Computed values

compound	space group	theory	result
Mg4AgCu	I422, no. 97	r2SCAN	density 3.887 g/cm³; mean distance to the nearest neighbour 2.753 Å; lattice constant a 6.509 Å; lattice constant c 5.417 Å; mean distance from the Ag site to its 10 nearest neighbours 2.762 Å
Ti4ZrCu	P4/mmm, no. 123	r2SCAN+SOC	density of states within about 0.2 eV of the Fermi level 0.941 states/eV per atom